DFT-r2SCAN predicts that the (111) surface of perovskite-type YRh3B (Pm-3m) (ending in half a plane of B over YRh3) has a work function φ of 4.51 eV.

DFT-r2SCAN predicts that the (110) Cr3NNb3 surface (Fd-3m, no. 227) (terminated by 2 Nb over CrN) has a work function φ of 3.90 eV.